[HSE06@PBE] PbFI (space group P4/nmm), sheet, 1 layer: E_vac − E_CBM = 4.0 eV